Simulation summary

We ran r2SCAN+rVV10 on bcc W (110) covered by cubic Ir (110) and found that its work of separation is 6.19 J/m^2, its closest atomic contact across the interface is 2.53 angstrom and its Φ(Ir) − Φ(W) is 0.0215 eV.

We ran r2SCAN+rVV10 on cubic CdS (100) covered by tetragonal PbF4 (001) and found that its work of separation is 2.06 J/m^2, its closest atomic contact across the interface is 2.14 angstrom and its dipole potential step across the interface is 1.21 eV.

When tetragonal PbTiO3 (100) covered by cubic Li2Se (110) is calculated with r2SCAN+rVV10, the work of separation is 0.985 J/m^2, the closest atomic contact across the interface is 2.07 angstrom and the dipole potential step across the interface is 0.899 eV.

We ran r2SCAN+rVV10 on rhombohedral Th3N4 (01-15) covered by cubic YN (100) and found that its work of separation is 0.920 J/m^2, its closest atomic contact across the interface is 2.30 angstrom and its dipole potential step across the interface is -0.194 eV.

We ran r2SCAN+rVV10 on orthorhombic Si2CN4 (100) covered by cubic Ir (111) (remark: this method failed a lab check: work of separation) and found that its work of separation is 2.04 J/m^2.

When orthorhombic AgCuS (010) covered by cubic KMgF3 (100) is calculated with r2SCAN+rVV10, the work of separation is 0.309 J/m^2, the closest atomic contact across the interface is 2.62 angstrom and the dipole potential step across the interface is 0.377 eV.

We ran r2SCAN+rVV10 on cubic ZnS (110) covered by hexagonal NbN (10-11) (remark: this method failed a lab check: work of separation) and found that its work of separation is 2.24 J/m^2.

We ran r2SCAN+rVV10 on double-layer CuSe2Cl and found that its work of separation is 0.283 J/m^2, its shear stiffness is 21.1 GPa/nm and its vdW gap between facing atomic planes is 2.31 angstrom.

When orthorhombic BaTiO3 (100) covered by PbFCl-type NdOCl (001) is calculated with r2SCAN+rVV10, the work of separation is 0.669 J/m^2, the closest atomic contact across the interface is 2.63 angstrom and the dipole potential step across the interface is -0.757 eV.

When tetragonal Pb2ZrTiO6 (110) [perovskite (100)] covered by cubic SrO (100) is calculated with r2SCAN+rVV10, the work of separation is 1.15 J/m^2, the closest atomic contact across the interface is 1.94 angstrom and the dipole potential step across the interface is -2.30 eV.

When tetragonal HgCdTe2 (100) [zincblende (110)] covered by trigonal HfS2 (0001) is calculated with r2SCAN+rVV10, the work of separation is 0.199 J/m^2, the closest atomic contact across the interface is 3.54 angstrom and the dipole potential step across the interface is 0.178 eV.

We ran r2SCAN+rVV10 on Os (0001) on top of C-terminated MoC (0001) and found that its work of separation is 6.57 J/m^2, its adhesion energy W_ad (capped at twice the metal's surface energy) is 6.57 J/m^2, its Young's contact angle is 36.6 ° and its equilibrium interfacial distance d_0 is 1.41 angstrom.